First-principles data

Crystal & Space group & Case & Theory & Result \\
\hline
PtAu & P4/nmm & (100) surface, 11.2 Å film & PBEsol & DOS within ~0.2 eV of E$_{F}$ 0.873 states/eV per atom \\
Ta$_{9}$Re$_{2}$Si$_{16}$ & #1 & far pair & PBEsol & DOS within ~0.4 eV of E$_{F}$ 0.393 states/eV per atom; pair interaction energy E$_{int}$ (negative values indicate attraction) -0.256 eV \\